First-principles data

crystal	symmetry	case	method	remark	result
polar orthorhombic (Pca21) ZrO2	-	(101) film at +1% biaxial strain	r2SCAN+rVV10	-	mean net Bader charge of Zr 2.69 e; mean net Bader charge of O -1.35 e
Mg-doped polar orthorhombic ZrO2 (Pca2₁) with Mg on 3.12% of cation sites and charge-compensating vacancies on 1.56% of O sites	-	on a (001) polar-phase template at -2% epitaxial strain, in its own energetically favored orientation, one Zr31MgO63 quasirandom configuration	HSE06 on r2SCAN+rVV10 geometries	not checked against measurements	relative energy with respect to the ferroelectric Pca2_1 film -21.8 meV per formula unit
w-Al0.75Sc0.25N:In with In at 2.08% of cation sites	-	no applied stress, one quasirandom Al35Sc12InN48 supercell, lowest-energy route found for polarity inversion of 48 f.u., path unconstrained	r2SCAN+rVV10	not checked against measurements	ferroelectric switching energy barrier 78.2 meV per formula unit
full-Heusler Ni2ZrSn	-	relaxed using the r2SCAN functional	LAK + Boltzmann transport with a constant mean free path	the same calculation in r2SCAN missed its lab check	ordinary low-field Hall coefficient R_H at 295 K (negative for electrons) 3.44 ×10⁻¹⁰ m³/C
Ru(0001) with Sn in a quarter of its top layer	-	-	GGA-PBEsol	the added element's arrangement is assumed	d-band centroid of outermost-layer Ru measured from the Fermi level -1.47 eV
gaseous Ir(MeCp)(CO)	-	name: carbonyl(methylcyclopentadienyl)iridium	ωB97M-V without VV10//ωB97X-D3(BJ)	not checked against measurements; a ground state's spin is unsure	isotropic static electronic polarizability 18.0 Å3
gaseous ZnMeBr	-	name: bromo(methyl)zinc	ωB97X-D3(BJ)	-	E_ZPE 0.996 eV; lowest harmonic vibrational frequency 111 cm⁻¹; harmonic wavenumber of the highest-frequency mode 3153 cm⁻¹
C96H54 model of a-C:H at 36 at% H	-	one H2 molecule	rev-vdW-DF2 on r2SCAN+rVV10 geometries	the same calculation in r2SCAN+rVV10 missed its lab check on average over such films; the glass is a bond-switching model	median E_a for permeation (highest transition state on the easiest route through the glass vs. the free gas, n = 5 cells) 0.67 eV; median diffusion barrier over 5 cells (highest point on the lowest-barrier path through the glass, relative to the lowest-energy site) 0.81 eV
breakdown of CH3C already adsorbed on Al/Rh-terminated RhAl(110) into CH3* and adsorbed C	-	-	RPBE//rev-vdW-DF2	not checked against measurements	reaction energy with each species adsorbed separately 1.54 eV
TiF4 adsorbed on α-quartz SiO2(0001) with 9.7 geminal silanols per nm²	-	coverage 0.70 per nm², intact	HSE06-D3//r2SCAN+rVV10	the same calculation in r2SCAN+rVV10 missed its lab check	electronic adsorption energy ΔE_ads, exothermic negative -0.75 eV
O at the Σ5 (310)[001] symmetric tilt grain boundary in fcc Rh	-	one solute atom per 0.91 nm²	RPBE	the same calculation in r2SCAN missed its lab check	energy change on moving the solute from an interstitial site in bulk Rh to the most stable segregation site -1.27 eV
protolytic equilibrium [GaF3(H2O)3] ⇌ [GaF3(OH)(H2O)2]⁻ + H⁺ in aqueous medium	-	-	ωB97M-V/SMD//B3LYP-D4 with no outer waters and a literature proton hydration energy	this method missed its lab check; the method's mean absolute error on like measurements is 4.1 log units	acid dissociation exponent at 25 °C 6.0; standard-state reaction Gibbs free energy (25 °C) 34.0 kJ/mol
an O vacancy with added N near the interface of amorphous Al2O3 on amorphous InGaZnO4	-	0.4 Å into the amorphous Al2O3 from interface 2	HSE	one site in one model; a metastable level; this method missed its lab check	(0/-1) charge transition level above the a-InGaZnO4 VBM 1.72 eV
a parallel bilayer of H-MoTe2 midway between AbA BcB and AbA CaC stacking	-	sites lettered from the bottom, anions in capitals, doped by two symmetric gates, carriers at 300 K, atoms held fixed	r2SCAN+rVV10	not checked against measurements	relative electronic free energy at a hole concentration of 3×10¹³ cm⁻² (AbA BcB stacking as reference) 18.64 meV per unit cell; relative electronic free energy at a hole concentration of 1×10¹³ cm⁻² (AbA BcB stacking as reference) 18.55 meV per unit cell; relative electronic free energy at a hole concentration of 0.3×10¹³ cm⁻² (AbA BcB stacking as reference) 18.45 meV per unit cell; electronic free energy relative to AbA BcB stacking with no carriers 18.39 meV per unit cell; electronic free-energy difference ΔF from the AbA BcB configuration at 0.3×10¹³ electrons/cm² 18.41 meV per unit cell; electronic free-energy difference ΔF from the AbA BcB configuration at 1×10¹³ electrons/cm² 18.41 meV per unit cell
a-InGaZnO4	-	O atom (neighbours Ga at 1.87 Å (which has 4 O), Zn at 1.94 Å (5 O), Zn at 2.07 Å (4 O)), defect-free, melt-quenched sample 5, broadened by 1 eV, energy scale aligned to the experimental peak of ZnO	r2SCAN with a full core hole	such values missed their lab check; a learned potential made the glass	X-ray absorption onset E_onset at the O K edge (0.25 Mb criterion) 531.84 eV; normalized first moment of the O K-edge XAS spectrum over 528–548 eV 538.68 eV; O K-edge NEXAFS peak position (1st of 3) 534.2 eV; photon energy of O K-edge absorption peak 2 of 3 541.1 eV; photon energy at the 3rd of 3 O K-edge absorption maxima 545.1 eV
a bilayer of α-In2Se3 (fourfold side down) on α-In2Se3 (fourfold side up) sliding from AcBbA BcCaB to AcBbA CaAbC stacking	-	under a vertical pressure of 0.5 GPa, sites lettered from the bottom, anions in capitals	DFT-LDA	the same calculation in r2SCAN+rVV10 missed its lab check; a layer's own planes slip at some shifts, so it may keep its form only by symmetry	Frenkel–Kontorova soliton width for a shear wall 2.89 nm
hydroxylated bixbyite In2O3(111), with 3.4 bridging OH per nm²	-	etch step HF(g) → F (on 1 In) + H (on 1 O) (HF splitting its H-F bond, starting over In and O), cell area 1.78 nm²	HSE06-D3(BJ)//r2SCAN+rVV10	not checked against measurements	adsorption energy ΔE_ads of the unreacted species (more negative = more strongly bound) -0.97 eV; E_rxn (product minus isolated reactants) -1.47 eV
cyclo[CH2CH2CH2CH2CH2]* → cyclo[CH2CH2CH2CH2CH]* + H* on Al/Sc-terminated Al3Sc(111)	-	-	optB88-vdW//rev-vdW-DF2	the same calculation in rev-vdW-DF2 missed its lab check	barrier height from the adsorbed reactant to the transition state 1.14 eV; transition-state energy referenced to the vapor-phase reactant 0.62 eV
wurtzite ZnO	P63mc	Na on Zn's site next to interstitial H, in its lowest form at each charge	HSE	not checked against measurements	lowest principal elastic dipole moment at charge 0 (positive sign: defect expands the lattice) 7.9 eV; intermediate eigenvalue of the elastic dipole tensor in charge state 0 (positive for lattice expansion) 8.6 eV; P_1 in the 0 charge state (elastic dipole principal values ordered P_1 ≥ P_2 ≥ P_3, positive for dilatation of the crystal) 9.1 eV
α-Al2O3(0001), hydroxylated, 15.3 bridging OH groups/nm²	-	reaction O-H* + HfI4 → O-HfI3* + HI (first ligand exchange), 1.37 nm² supercell	r2SCAN+rVV10	not checked against measurements; a more strongly bound state lies off this path	E_ads of the unreacted molecule (negative = bound) -2.25 eV
Cr single atom + V_S(top) in free-standing GaS monolayer	-	at its adsorption site for approach from above	r2SCAN+rVV10	-	Cr Bader charge 0.71 e; Hirshfeld moment on Cr 4.02 Bohr magnetons; total magnetic moment 4 Bohr magnetons; d_min(Cr–Ga) 2.49 angstrom; d_min(Cr–S) 2.57 angstrom
MoOF3 adsorbed on the Mo(321) surface	-	-	RPBE//rev-vdW-DF2	the same calculation in rev-vdW-DF2 missed its lab check	adsorbate binding energy (negative = attractive) -3.53 eV; formation energy ΔE_f with respect to solid molybdenum and gaseous HF, H2O and H2 -3.78 eV
HfO2:Si (Pca2₁, Si on 6.25% of cation sites)	-	(111) growth plane, -1% biaxial strain, disorder represented by a single quasi-random Hf30Si2O64 supercell	r2SCAN+rVV10	not checked against measurements	mean strain-clamped static permittivity, electronic plus ionic 22.8; out-of-plane static dielectric constant at fixed strain 22.5; average high-frequency dielectric constant ε_∞ 4.63; long-axis (a) static dielectric constant, strain-clamped 17.9; clamped static relative permittivity along b 24.9; κ along the polar axis c (static, fixed strain) 25.6
ZnO (P63mc) with Hf on 2.08% of the Zn sites (8.8×10²⁰ cm⁻³)	-	periodic array of neutral dopants, at the undoped r2SCAN lattice, no spin-orbit coupling	r²SCAN	not checked against measurements	change in VBM energy due to doping, with the host atom cores as reference -0.012 eV; Bloch character retained by the valence band edge 87 %; hafnium character of the valence band edge 0.1 %; CBM shift upon doping, with host-core alignment -0.049 eV; remaining spectral weight at the bottom of the conduction band 99 %; percentage contribution of hafnium to the conduction band minimum (CBM) 1.1 %